First-principles data

TaNbAsP (Imm2) was studied in r2SCAN, where its average volume per atom equals 16.7 Å3/atom. A neutral V_Te center (next to 3 Ge and 3 Y) in trigonal Ge2Te5Y2 (P-3m1) (36-atom cell, from the pure elements) was studied in WC (remark: doubtful: it includes the strain energy of another functional's geometry), where its E_form equals 2.79 eV.